Simulation summary

r²SCAN+rVV10 gives La4GeAsS2 in P2/m a normalized first moment of the occupied Ge 4p projected density of states about E_F of -1.24 eV, a number of electrons in occupied 4s states per As atom of 1.5, a normalized first moment of the occupied As 4s projected density of states about E_F of -10.34 eV, a number of electrons in occupied 4p states per As atom of 3.7, a normalized first moment of the occupied As 4p projected density of states about E_F of -2.38 eV and a number of electrons in occupied 3p states per S atom of 4.6.

r²SCAN+rVV10 gives SnCe2Cs3S6 in #12 a normalized first moment of the occupied Sn 5s projected density of states about E_F of -5.10 eV, a number of electrons in occupied 5p states per Sn atom of 1.6, a number of electrons in occupied 3p states per S atom of 4.8 and a normalized first moment of the occupied S 3p projected density of states about E_F of -2.37 eV.

DFT (r2SCAN) gives TaTiCu6S8 in #115 a normalized first moment of the occupied S 3p projected density of states about E_F of -3.27 eV.

r²SCAN+rVV10 predicts that CaInGaBi in Pmmm has a normalized first moment of the occupied Ga 4p projected density of states about E_F of -2.87 eV, a number of electrons in occupied 6s states per Bi atom of 1.8, a normalized first moment of the occupied Bi 6s projected density of states about E_F of -11.00 eV, a number of electrons in occupied 6p states per Bi atom of 3.6 and a normalized first moment of the occupied Bi 6p projected density of states about E_F of -2.76 eV.

r²SCAN+rVV10 predicts that UPd2K2Te4 in #12 has a normalized first moment of the occupied U 5f projected density of states about E_F of -0.73 eV, a number of electrons in occupied 5s states per Te atom of 1.7, a normalized first moment of the occupied Te 5s projected density of states about E_F of -11.13 eV, a number of electrons in occupied 5p states per Te atom of 4.5 and a normalized first moment of the occupied Te 5p projected density of states about E_F of -2.74 eV.

DFT (r2SCAN) gives InPd4Se8 in #216 a normalized first moment of the occupied Se 4p projected density of states about E_F of -3.54 eV.

DFT (r2SCAN) predicts that NiEuAs2 in #63 has a normalized first moment of the occupied As 4s projected density of states about E_F of -11.41 eV, a number of electrons in occupied 4p states per As atom of 3.5 and a normalized first moment of the occupied As 4p projected density of states about E_F of -3.79 eV.

DFT (r2SCAN) gives InNi4Ca2Sb3 in #115 a normalized first moment of the occupied Sb 5s projected density of states about E_F of -10.12 eV, a number of electrons in occupied 5p states per Sb atom of 4.0 and a normalized first moment of the occupied Sb 5p projected density of states about E_F of -3.67 eV.

r²SCAN+rVV10 gives BiY4Sb2As in #10 a normalized first moment of the occupied Sb 5s projected density of states about E_F of -9.14 eV, a number of electrons in occupied 5p states per Sb atom of 3.9, a normalized first moment of the occupied Sb 5p projected density of states about E_F of -2.25 eV, a number of electrons in occupied 4s states per As atom of 1.6, a normalized first moment of the occupied As 4s projected density of states about E_F of -10.55 eV and a number of electrons in occupied 4p states per As atom of 4.0.

r²SCAN+rVV10 gives BiInSr2P in #11 a normalized first moment of the occupied Bi 6p projected density of states about E_F of -2.05 eV, a number of electrons in occupied 3p states per P atom of 4.6 and a normalized first moment of the occupied P 3p projected density of states about E_F of -2.23 eV.

r²SCAN+rVV10 predicts that MoTa3SeS7 in #160 has a normalized first moment of the occupied S 3p projected density of states about E_F of -3.38 eV.

DFT (r2SCAN) gives ScY3As4 in #13 a normalized first moment of the occupied As 4p projected density of states about E_F of -2.36 eV.